Simulation summary

compound & symmetry & case & functional & remark & result \\
\hline
Y at the Σ7 (321)[-111] symmetric tilt grain boundary in bcc Mo & - & one solute atom per 0.93 nm² & r2SCAN & this method missed its lab check & segregation energy from a substitutional site in bulk Mo (negative if bound) (most stable site) -1.86 eV \\
bare anatase TiO2(001) surface & - & etch step *TiF3 + HF(g) → *TiF3-F + H (on 1 OH) (HF splitting its H-F bond; once the site has reacted with 3 HF), 1.28 nm² cell & RPBE//r2SCAN+rVV10 & not checked against measurements; the surface is metastable, as it has a lower form & adsorption energy before reaction (negative if bound) -0.16 eV; reaction energy (from the separated reactants to the product) -0.15 eV \\
splitting of surface-bound SiCl2I into surface-bound SiClI and one chlorine adatom on the molybdenum/silicon-terminated (110) face of tetragonal MoSi2 & - & - & optB88-vdW//rev-vdW-DF2 & not checked against measurements & reaction energy (each species adsorbed separately) -0.26 eV \\
indium on the hafnium site near the interface of a-HfO2 on a-In3GaZn2O8 & - & 2.1 Å into the amorphous HfO2 from interface 1, at a site bonded to 8 O & HISS & one site in one model; a metastable level in HSE06; involves a charge at which the stack's own anions bond to each other; the same calculation in HSE06 missed its lab check & transition level above valence band of amorphous In3GaZn2O8 (+1/0) 1.65 eV \\
Fe & Im-3m & cleavage through a sheet of P on Fe sites in the (100) plane, 3.22 P per nm² or 1 per 4 primitive cells of the plane, neutral cell, cut between atomic planes 1.39 Å apart & PBEsol & - & largest atomic magnetic moment (at a rigid opening of 2.2 Å) 2.88 μB; largest atomic magnetic moment (rigidly separated, far apart) 2.89 μB \\
TaN & P-6m2, #187 & S interstitial defect (S(i)), most stable site, S takes a site of N and pushes that atom out, S next to 6 Ta and 4 N, host N displaced off the lattice sites, S taken from S2 gas & r2SCAN+rVV10 on rescaled r2SCAN geometries & not checked against measurements; the small cell strains the interstitial, raising its energy & solution energy (without zero-point energy) 6.05 eV; solution energy (with zero-point energy from r2SCAN) 6.12 eV \\
the reaction Rh(acac)(cod)* → Rh(CH3C(O)CHC(CH2)O)(cod)* + H* on Rh(111) precovered with 23.5 B per nm² & - & 1.57 nm² cell, acac: acetylacetonate, cod: 1,5-cyclooctadiene & RPBE//rev-vdW-DF2 & the layer has a lower arrangement that the search missed; the surface itself rearranges; the search may have missed a lower arrangement of the layer & energy of the transition state relative to the gas-phase reactant 1.17 eV \\
C & Fd-3m, #227 & O_C at the 60° perfect dislocation, Burgers vector 1/2⟨110⟩, line along ⟨110⟩, glide plane (111), core structure: glide set, with a 5/7 ring and its core atoms paired along the line, one defect per 10.1 Å of line & dielectric-dependent r2SCAN hybrid on r2SCAN geometries & the same calculation in r2SCAN missed its lab check in Si & binding energy to the dislocation (positive if they attract, charge 0) 4.51 eV \\